{"formula": "a-SiO2 surface, OH coverage 4.1 nm⁻²", "case": "etch step (*O)2SiF2 + HF(g) + HF(g) → (*O)SiF3 + *OH + HF(g) (HF breaking the Si-O back bond, with a second HF as the proton's relay; once the site has reacted with 1 HF), four-coordinate silicon site, initial bond distances 1.57 and 1.58 Å to fluorine, 1.59 and 1.61 Å to oxygen, 1.45 nm² cell", "xc": "r2SCAN+rVV10", "remark": "not checked against measurements; one patch of a glass that a learned potential made; one site of one small amorphous model; the surface is metastable, as it has a lower form", "coadsorption energy of the two molecules before reaction (negative = bound) [eV]": -1.30, "ΔEr from isolated reactants to desorbed products [eV]": -0.69, "reaction energy before product desorption, relative to the separated reactants [eV]": -1.26, "ΔE_des of the gaseous product [eV]": 0.57}
{"formula": "Si(111) with one Cl bonded to every outermost Si atom", "case": "etch step (*Si)3SiCl + H2O(g) + H2O(g) → (*Si)3Si(OH) + HCl(g) + H2O(g) (H2O replacing Cl, with a second H2O as the proton's relay), surface area of 1.15 nm² per cell", "xc": "HSE06-D3(BJ)//r2SCAN+rVV10", "remark": "not checked against measurements", "coadsorption energy of the two molecules before reaction (negative = bound) [eV]": -0.44, "ΔEr from isolated reactants to desorbed products [eV]": 0.21, "reaction energy before product desorption, relative to the separated reactants [eV]": -0.44, "E_des of both gaseous products [eV]": 0.65}
{"formula": "β-Si3N4(0001) with surface group densities of 6.0 nm⁻² for NH2 and 6.0 nm⁻² for NH", "case": "etch step (*N)2(*NH)SnF + HF(g) + H2O(g) → (*N)2SnF2···*NH2 + H2O(g) (HF adding across the Sn-N back bond (to *NH), with H2O as the proton's relay; Sn in place of the reacting Si atom), simulation cell of 1.50 nm²", "xc": "RPBE//r2SCAN+rVV10", "remark": "not checked against measurements", "coadsorption energy E_coads of both reactant molecules (negative = bound) [eV]": -0.77, "relative energy of the separated products (separated reactants = 0) [eV]": -0.61, "energy of the adsorbed products relative to the separated reactants [eV]": -0.70, "desorption energy E_des of the volatile product [eV]": 0.09}